Simulation summary

Q: What does GGA-PBE give for ScInGa2O6 (10-10) in #164 (8.6 Å film) (remark: doubtful: it includes the strain energy of another functional's geometry)?
A: The E_surf is 0.95 J/m^2.

Task: estimate the PET-OMAD-S (machine-learned potential) result for tetragonal Pt2Si (100) (7.9 Å film) (remark: doubtful).
Answer: E_surf 1.63 J/m^2

Task: estimate the GGA-PBEsol result for ScVGe4 (110) in #22 (4.3 Å film).
Answer: E_surf 1.14 J/m^2

Task: estimate the GGA-PBE result for the (001) surface of LiF in Fm-3m (9.8 Å film) (remark: doubtful: it includes the strain energy of another functional's geometry).
Answer: E_surf 0.17 J/m^2
In the lab, LiF (Fm-3m) shows a surface energy of 0.34 J/m² (single crystal, solid-vapour).

Task: estimate the GGA-PBEsol result for Ni2GeSi (010) in #26 (17.2 Å film) (remark: doubtful: it includes the strain energy of another functional's geometry).
Answer: E_surf 2.20 J/m^2

Task: estimate the LDA result for the (010) surface of TiPdSi2 in P21/m (7.0 Å film) (remark: doubtful: it includes the strain energy of another functional's geometry).
Answer: E_surf 1.68 J/m^2

Task: estimate the LDA result for MgZnO2 (010) in #65 (11.6 Å film).
Answer: E_surf 3.49 J/m^2

Task: estimate the revPBE result for chalcopyrite CuInS2 (110) in #122 (7.9 Å film).
Answer: E_surf 0.36 J/m^2

Task: estimate the SevenNet-l3i5 (machine-learned potential) result for rutile TiO2 (101) in #136 (9.9 Å film).
Answer: E_surf 0.86 J/m^2
In the lab, TiO2 (rutile, P42/mnm) shows a mean surface energy of 2.2 J/m² (anhydrous surface).

Q: What does GGA-PBEsol give for the (100) surface of WGeSi in I4mm (11.4 Å film)?
A: The E_surf is 2.57 J/m^2.

Task: estimate the GGA-PBE result for In2PBi (11-20) in #160 (8.8 Å film).
Answer: E_surf 0.28 J/m^2

Task: estimate the GGA-PBEsol result for the (001) surface of CuAu2 in C2/c (4.6 Å film).
Answer: E_surf 1.07 J/m^2

Task: estimate the GGA-PBE result for HfTiTaN3 (11-20) in #156 (7.7 Å film) (remark: doubtful: it includes the strain energy of another functional's geometry).
Answer: E_surf 2.58 J/m^2

Q: What does PET-OMat-S (machine-learned potential) give for Sr3As4 (010) in #43 (4.4 Å film)?
A: The E_surf is 0.45 J/m^2.

Q: What does vdW-DF-cx give for Mn3Ir (0001) in #194 (4.0 Å film) (remark: doubtful: it includes the strain energy of another functional's geometry)?
A: The E_surf is 3.11 J/m^2.

Task: estimate the vdW-DF result for B2 TiCo (110) (6.3 Å film) (remark: doubtful: it includes the strain energy of another functional's geometry).
Answer: E_surf 1.86 J/m^2

Task: estimate the LDA result for wurtzite MgTe (11-20) (4.6 Å film) (remark: doubtful: it includes the strain energy of another functional's geometry).
Answer: E_surf 0.40 J/m^2

Task: estimate the GGA-PBEsol result for Ta2WN3 (10-10) in #189 (13.4 Å film).
Answer: E_surf 2.75 J/m^2

Q: What does PW91 give for the (10-11) surface of CaZn2As2 in P-3m1 (9.7 Å film) (remark: doubtful: it includes the strain energy of another functional's geometry)?
A: The E_surf is 0.80 J/m^2.

Task: estimate the PET-OMat-S (machine-learned potential) result for CoAgCu2Al6 (11-20) in #156 (8.3 Å film).
Answer: E_surf 1.15 J/m^2

Task: estimate the GGA-PBEsol result for the (111) surface of antifluorite Li2Se in Fm-3m (3.4 Å film).
Answer: E_surf 0.36 J/m^2

Task: estimate the GGA-PBEsol result for the (11-20) surface of In3NAs2 in P3m1 (6.0 Å film).
Answer: E_surf 0.47 J/m^2

Task: estimate the PBE+D3 result for hcp Cd (10-10) in #194 (12.7 Å film) (remark: doubtful).
Answer: E_surf 0.61 J/m^2
Experimentally, Cd (phase not stated) has a mean surface energy of 0.675 J/m² (563 to 573 K).

Q: What does GGA-PBE give for PdTeSe (11-20) in #156 (4.0 Å film)?
A: The E_surf is 0.35 J/m^2.